Calculated properties

vdW-DF2 predicts that HfI<sub>4</sub>/Mo(110), clean surface (coverage 0.89 per nm², intact) (remark: partly dissociated, with a bond stretched by over 18%) has a shortest bond from adsorbate Hf to surface Mo of 2.81 angstrom.